- (101)-oriented alpha-cristobalite SiO2 with 4.9 Q3 Si-OH surface sites per nm², band of the bend of OH bonded to Si (the higher in wavenumber of 2 such; one mode per cell) at the reacting site after the step O-HfBr3* + H2O → O-HfBr2(OH)* + HBr (earlier: HfBr4 binds at O-H and loses Br as HBr), simulation cell of 1.6 nm²: rev-vdW-DF2 (remark: such values missed their lab check in r2SCAN+rVV10; the product may have lower forms) harmonic wavenumber 1023 cm-1